- Mg2ZnSeS2 [Cmc21]: r2SCAN+rVV10, from the elastic constants longitudinal sound velocity vl (polycrystalline average) 5.42 km s⁻¹, vt (polycrystal) 2.65 km s⁻¹, elastic Debye temperature 313 K
- monoclinic Na₅GaGe₂ [No. 11]: r2SCAN, from the elastic constants longitudinal sound velocity vl (polycrystalline average) 3.83 km s⁻¹, vt (polycrystal) 2.19 km s⁻¹, elastic Debye temperature 237 K
- InAlS3 [P61]: r2SCAN, from the elastic constants longitudinal sound velocity vl (polycrystalline average) 4.16 km s⁻¹, vt (polycrystal) 2.38 km s⁻¹, elastic Debye temperature 272 K
- orthorhombic GaAl₄Sb₅ [No. 44]: r2SCAN+rVV10, from the elastic constants longitudinal sound velocity vl (polycrystalline average) 4.74 km s⁻¹, vt (polycrystal) 2.70 km s⁻¹, elastic Debye temperature 288 K